Crystal & Symmetry & Method & Result \\
\hline
Rb2TlCrBr6 & P21/c & r²SCAN+U+rVV10 & electron DOS mass mde 8.9 m_0; effective density of states in the conduction band at 300 K 6.7e+20 per cm³; ΔE to next CB (same spin) 0.00 eV; mh* 2.5 m_0; valence-band density-of-states effective mass 5.2 m_0; valence band effective density of states Nv at 300 K 2.9e+20 per cm³ \\
orthorhombic Tb3GaO6 & Cmc2_1, #36 & r2SCAN meta-GGA & electron DOS mass mde 0.46 m_0; effective density of states in the conduction band at 300 K 7.7e+18 per cm³; energy separation to the next conduction band 0.95 eV; mh* 2.1 m_0; valence-band density-of-states effective mass 3.9 m_0; valence band effective density of states Nv at 300 K 1.9e+20 per cm³ \\
tetragonal RaPbZrTiO6 & P4mm, #99 & r2SCAN meta-GGA & electron DOS mass mde 2.0 m_0; effective density of states in the conduction band at 300 K 7.1e+19 per cm³; energy separation to the next conduction band 1.20 eV; mh* 1.8 m_0; valence-band density-of-states effective mass 3.2 m_0; valence band effective density of states Nv at 300 K 1.5e+20 per cm³ \\
MgB12 & Fm-3m & r2SCAN meta-GGA & electron DOS mass mde 1.2 m_0; effective density of states in the conduction band at 300 K 3.1e+19 per cm³; energy separation to the next conduction band 0.00 eV; mh* 0.39 m_0; valence-band density-of-states effective mass 0.61 m_0; valence band effective density of states Nv at 300 K 1.2e+19 per cm³ \\
2H-BaCoO3 & P6_3/mmc, #194 & r²SCAN+U & electron DOS mass mde 21 m_0; effective density of states in the conduction band at 300 K 2.4e+21 per cm³; ΔE to next CB (same spin) 0.00 eV; absolute energy difference between the majority- and minority-spin conduction band edges 0.27 eV; mh* 2.3 m_0; valence-band density-of-states effective mass 1.9 m_0 \\
orthorhombic AgCuSe & Pnma, #62 & r2SCAN meta-GGA & electron DOS mass mde 0.57 m_0; effective density of states in the conduction band at 300 K 1.1e+19 per cm³; energy separation to the next conduction band 0.94 eV; mh* 0.69 m_0; valence-band density-of-states effective mass 2.3 m_0; valence band effective density of states Nv at 300 K 8.7e+19 per cm³ \\
C26H28Cl2CuN4Se4 & P-1 & r²SCAN+rVV10 & electron DOS mass mde 11 m_0; effective density of states in the conduction band at 300 K 9.6e+20 per cm³; ΔE to next CB (same spin) 1.13 eV; mh* 16 m_0; valence-band density-of-states effective mass 9.2 m_0; valence band effective density of states Nv at 300 K 7e+20 per cm³ \\
RbCuPu2S4 & Cmcm & r2SCAN meta-GGA & electron DOS mass mde 4.5 m_0; effective density of states in the conduction band at 300 K 2.4e+20 per cm³; ΔE to next CB (same spin) 0.00 eV; mh* 2.9 m_0; valence-band density-of-states effective mass 2.8 m_0; valence band effective density of states Nv at 300 K 1.2e+20 per cm³ \\
ZnS2O6Cl2 & P-3 & r²SCAN+rVV10 & electron DOS mass mde 1.2 m_0; effective density of states in the conduction band at 300 K 3.5e+19 per cm³; energy separation to the next conduction band 0.69 eV; mh* 4.0 m_0; valence-band density-of-states effective mass 13 m_0; valence band effective density of states Nv at 300 K 1.1e+21 per cm³ \\
rhombohedral NaLaIn2Cl6 & R3, #146 & r²SCAN+rVV10 & electron DOS mass mde 13 m_0; effective density of states in the conduction band at 300 K 1.2e+21 per cm³; energy separation to the next conduction band 0.01 eV; mh* 3.8 m_0; valence-band density-of-states effective mass 9.0 m_0; valence band effective density of states Nv at 300 K 6.7e+20 per cm³ \\
monoclinic Rb2SrCaCl6 & P2_1/c, #14 & r²SCAN+rVV10 & electron DOS mass mde 0.42 m_0; effective density of states in the conduction band at 300 K 6.9e+18 per cm³; energy separation to the next conduction band 0.52 eV; mh* 14 m_0; valence-band density-of-states effective mass 20 m_0; valence band effective density of states Nv at 300 K 2.2e+21 per cm³ \\
cubic Ba2MnHfO6 & Fm-3m, #225 & r²SCAN+U & electron DOS mass mde 13 m_0; effective density of states in the conduction band at 300 K 1.2e+21 per cm³; ΔE to next CB (same spin) 0.00 eV; mh* 2.2 m_0; valence-band density-of-states effective mass 6.9 m_0; valence band effective density of states Nv at 300 K 4.5e+20 per cm³ \\
trigonal NaPbNpBr6 & P-31c, #163 & r²SCAN+rVV10 & electron DOS mass mde 13 m_0; effective density of states in the conduction band at 300 K 1.2e+21 per cm³; ΔE to next CB (same spin) 0.00 eV; absolute energy difference between the majority- and minority-spin conduction band edges 0.67 eV; mh* 41 m_0; valence-band density-of-states effective mass 9.7 m_0 \\
orthorhombic Sr4AlMoO8 & Cmmm, #65 & r²SCAN+U & electron DOS mass mde 2.7 m_0; effective density of states in the conduction band at 300 K 1.1e+20 per cm³; ΔE to next CB (same spin) 0.16 eV; valence-band density-of-states effective mass 18 m_0; valence band effective density of states Nv at 300 K 1.9e+21 per cm³; energy offset ΔE to the next same-spin valence band 1.18 eV \\
orthorhombic La2Nd2O4Se3 & Amm2, #38 & r2SCAN meta-GGA & electron DOS mass mde 0.67 m_0; effective density of states in the conduction band at 300 K 1.4e+19 per cm³; energy separation to the next conduction band 1.31 eV; mh* 0.46 m_0; valence-band density-of-states effective mass 3.5 m_0; valence band effective density of states Nv at 300 K 1.6e+20 per cm³ \\
tetragonal BiAlSCl4 & I-4, #82 & r²SCAN+rVV10 & electron DOS mass mde 8.2 m_0; effective density of states in the conduction band at 300 K 5.9e+20 per cm³; energy separation to the next conduction band 0.02 eV; mh* 28 m_0; valence-band density-of-states effective mass 16 m_0; valence band effective density of states Nv at 300 K 1.6e+21 per cm³ \\
triclinic C17H15N3S2 & P-1, #2 & r²SCAN+rVV10 & electron DOS mass mde 5.6 m_0; effective density of states in the conduction band at 300 K 3.3e+20 per cm³; energy separation to the next conduction band 0.02 eV; mh* 32 m_0; valence-band density-of-states effective mass 15 m_0; valence band effective density of states Nv at 300 K 1.4e+21 per cm³ \\
Ag2TiGeO5 & Cmc21 & r2SCAN meta-GGA & electron DOS mass mde 0.45 m_0; effective density of states in the conduction band at 300 K 7.6e+18 per cm³; energy separation to the next conduction band 0.98 eV; mh* 2.6 m_0; valence-band density-of-states effective mass 5.0 m_0; valence band effective density of states Nv at 300 K 2.8e+20 per cm³ \\
NaScSeS & R3m & r2SCAN meta-GGA & electron DOS mass mde 2.0 m_0; effective density of states in the conduction band at 300 K 7.2e+19 per cm³; energy separation to the next conduction band 1.47 eV; mh* 0.68 m_0; valence-band density-of-states effective mass 1.6 m_0; valence band effective density of states Nv at 300 K 4.9e+19 per cm³ \\
monoclinic NiVO4 & Cm, #8 & r²SCAN+U & electron DOS mass mde 4.4 m_0; effective density of states in the conduction band at 300 K 2.3e+20 per cm³; ΔE to next CB (same spin) 0.30 eV; absolute energy difference between the majority- and minority-spin conduction band edges 1.14 eV; mh* 2.8 m_0; valence-band density-of-states effective mass 3.5 m_0 \\
BaNpTcO6 & P312 & r2SCAN meta-GGA & electron DOS mass mde 21 m_0; effective density of states in the conduction band at 300 K 2.3e+21 per cm³; ΔE to next CB (same spin) 0.00 eV; mh* 3.9 m_0; valence-band density-of-states effective mass 6.8 m_0; valence band effective density of states Nv at 300 K 4.5e+20 per cm³ \\
monoclinic Cs3Ca2PaTe6 & C2/m, #12 & r²SCAN+rVV10 & electron DOS mass mde 23 m_0; effective density of states in the conduction band at 300 K 2.8e+21 per cm³; energy separation to the next conduction band 0.13 eV; mh* 2.3 m_0; valence-band density-of-states effective mass 4.5 m_0; valence band effective density of states Nv at 300 K 2.4e+20 per cm³ \\
Ag2Bi2SeS3 & Imm2 & r2SCAN meta-GGA & electron DOS mass mde 0.79 m_0; effective density of states in the conduction band at 300 K 1.8e+19 per cm³; energy separation to the next conduction band 0.08 eV; mh* 0.57 m_0; valence-band density-of-states effective mass 2.1 m_0; valence band effective density of states Nv at 300 K 7.4e+19 per cm³ \\
AgZnAsS3 & Cc & r2SCAN meta-GGA & electron DOS mass mde 0.90 m_0; effective density of states in the conduction band at 300 K 2.1e+19 per cm³; energy separation to the next conduction band 0.06 eV; mh* 1.3 m_0; valence-band density-of-states effective mass 2.4 m_0; valence band effective density of states Nv at 300 K 9.1e+19 per cm³ \\
Rb6O(PO4)Cl & F-43m & r2SCAN meta-GGA & electron DOS mass mde 0.47 m_0; effective density of states in the conduction band at 300 K 8.1e+18 per cm³; energy separation to the next conduction band 1.63 eV; mh* 24 m_0; valence-band density-of-states effective mass 37 m_0; valence band effective density of states Nv at 300 K 5.7e+21 per cm³ \\
orthorhombic Fr2MnV2O6Br2 & Cmm2, #35 & r²SCAN+U & electron DOS mass mde 15 m_0; effective density of states in the conduction band at 300 K 1.5e+21 per cm³; ΔE to next CB (same spin) 0.00 eV; mh* 13 m_0; valence-band density-of-states effective mass 12 m_0; valence band effective density of states Nv at 300 K 1.1e+21 per cm³ \\
monoclinic Rb3ErY2Se6 & C2/m, #12 & r²SCAN+rVV10 & electron DOS mass mde 1.3 m_0; effective density of states in the conduction band at 300 K 3.9e+19 per cm³; energy separation to the next conduction band 0.32 eV; mh* 0.74 m_0; valence-band density-of-states effective mass 1.4 m_0; valence band effective density of states Nv at 300 K 4.3e+19 per cm³ \\
monoclinic KGa2UCl8 & P2/m, #10 & r²SCAN+rVV10 & electron DOS mass mde 21 m_0; effective density of states in the conduction band at 300 K 2.5e+21 per cm³; ΔE to next CB (same spin) 0.00 eV; mh* 4.6 m_0; in-plane hole mass 4.2 m_0; valence-band density-of-states effective mass 4.9 m_0 \\
monoclinic CsCu3TiSe4 & P2_1/m, #11 & r²SCAN+rVV10 & electron DOS mass mde 6.5 m_0; effective density of states in the conduction band at 300 K 4.1e+20 per cm³; energy separation to the next conduction band 0.00 eV; mh* 0.90 m_0; valence-band density-of-states effective mass 1.9 m_0; valence band effective density of states Nv at 300 K 6.4e+19 per cm³ \\
monoclinic CsRb2UCl6 & P2_1/c, #14 & r²SCAN+U & electron DOS mass mde 0.34 m_0; effective density of states in the conduction band at 300 K 5e+18 per cm³; ΔE to next CB (same spin) 0.19 eV; absolute energy difference between the majority- and minority-spin conduction band edges 0.06 eV; valence-band density-of-states effective mass 32 m_0; valence band effective density of states Nv at 300 K 4.6e+21 per cm³ \\
tetragonal KLi2I3 & P-4m2, #115 & r²SCAN+rVV10 & electron DOS mass mde 0.35 m_0; effective density of states in the conduction band at 300 K 5.2e+18 per cm³; energy separation to the next conduction band 0.46 eV; mh* 1.4 m_0; valence-band density-of-states effective mass 6.2 m_0; valence band effective density of states Nv at 300 K 3.8e+20 per cm³ \\
rhombohedral BiAlF6 & R-3, #148 & r2SCAN meta-GGA & electron DOS mass mde 1.0 m_0; effective density of states in the conduction band at 300 K 2.6e+19 per cm³; energy separation to the next conduction band 1.13 eV; mh* 8.3 m_0; valence-band density-of-states effective mass 10 m_0; valence band effective density of states Nv at 300 K 8.2e+20 per cm³ \\